{"formula": "β-Si3N4(0001) with 6.0 NH2 and 6.0 NH per nm²", "case": "etch step (*N)2SiF2 + PF3(g) → (*N)SiF3 + *N(PF2) (PF3 breaking the Si-N back bond; once the site has reacted with 1 HF; the site also has a dative bond to *NH2), 1.50 nm² cell", "xc": "r2SCAN+rVV10", "slab HOMO energy vs. vacuum before the reaction step [eV]": -4.59, "slab conduction band minimum (CBM) including surface states, relative to vacuum, before reaction [eV]": -0.72}
{"formula": "(101) surface of α-cristobalite SiO2 with 4.9 Q³ silanols per nm²", "case": "reaction Si-O-H* + ZrCl4 → Si-O-ZrCl3* + HCl (next cycle's ligand exchange; following O-H* + SiCl4 → O-SiCl3* + HCl and then O-SiCl3* + H2O → O-SiCl2(OH)* + HCl and then O-SiCl2(OH)* + H2O → O-SiCl(OH)2* + HCl and then O-SiCl(OH)2* + H2O → O-Si(OH)3* + HCl; the grafted Si is bonded to one O of the surface), simulation box cross-sectional area: 1.63 nm2", "xc": "r2SCAN+rVV10", "energy of the slab's highest occupied state with respect to vacuum after reaction and desorption of any gaseous byproduct [eV]": -7.97, "vacuum-aligned lowest empty level of the slab after reaction and purge of any gaseous product [eV]": -3.16, "change in outward dipole moment per cell from the pre-reaction to the post-reaction surface (any gaseous product removed) [e Å]": -0.51}